Q: What does RPBE on rescaled r2SCAN geometries give for P trapped at a vacancy of Ir in IrO2 (space group P42/mnm) (P next to 6 O) (remark: not checked against measurements)?
A: The vacancy trapping energy of interstitial phosphorus neglecting zero-point energy (positive when trapping is favorable) is 5.68 eV and the energy released when the vacancy captures an interstitial P atom (positive if exothermic, with r²SCAN zero-point correction) is 5.72 eV.

Task: estimate the r²SCAN result for P at a vacancy trap on the Rh sublattice of orthorhombic RhSi (space group Pnma) (P with 5 Rh and 3 Si neighbors, one Si leaving its site to form the antisite Si_Rh) (remark: not checked against measurements; the lowest interstitial has a host atom off its site, which may take a high barrier to reach; in the undisturbed crystal it would dissolve less, bind to vacancies more strongly and perhaps move faster).
Answer: vacancy trapping energy of interstitial phosphorus neglecting zero-point energy (positive when trapping is favorable) 2.34 eV and vacancy trapping energy of interstitial phosphorus with zero-point correction (positive when trapping is favorable) 2.34 eV

Task: estimate the RPBE on rescaled r2SCAN geometries result for P trapped at a vacancy of Si in MoSi2 (space group I4/mmm) (P next to 5 Mo and 9 Si) (remark: not checked against measurements).
Answer: vacancy trapping energy of interstitial phosphorus neglecting zero-point energy (positive when trapping is favorable) 7.18 eV and energy released when the vacancy captures an interstitial P atom (positive if exothermic, with r²SCAN zero-point correction) 7.20 eV